vacuum-separated HfO2 (001) slab containing 8 cation planes and constructed from the non-centrosymmetric orthorhombic structure (space group Pca2_1), polar direction c, 26 Å² surface cell with 1 F⁻ attached to the positive face and 1 O exchanged for F on the negative face by LDA on r2SCAN+rVV10 geometries (remark: not checked against measurements; rough, as the bare film leaves this phase) => surface charge-pair formation energy E_f with respect to the clean film (per pair, HF in, H2O out, favorable if negative) -1.650 eV
vacuum-separated ZrO2 (011) slab containing 8 cation planes and constructed from the non-centrosymmetric orthorhombic structure (space group Pca2_1), P ∥ c, Cl⁻(ads) on the P+ face and H⁺(ads) on the P− face, 1 of each per 38 Å² cell by HSE06 on r2SCAN+rVV10 geometries (remark: not checked against measurements; rough, as the bare film leaves this phase) => E(products) − E(reactants) per pair of charges put on the faces when the bare slab takes up HCl -0.957 eV